Calculated properties

Calculations on a surface Hf atom (bonded to 5 O, and to O of the adsorbate; 1.4 Å below the adsorbate-free surface's top heavy atom) beside reacted W(CO)6 (turned into C6H2NO6W (with NH2 from the slab, on Hf)) on amine-functionalized monoclinic HfO$_{2}$(001) bearing 3.8 bridging NH$_{2}$ and 3.8 bridging OH groups per square nanometer (coverage 0.95 per nm²) with r²SCAN ΔSCF on r²SCAN+rVV10 geometries (remark: its lab check passed, but had no case like this; the surface is metastable, as it has a lower form; its calibration, in a metal, may not carry over; other products may be lower; less sure for a transition metal in a compound) yield a Hf 4f7/2 BE (vs. E$_{vac}$ of the adsorbate-free surface, one-point calibration to experiment) of 20.73 eV.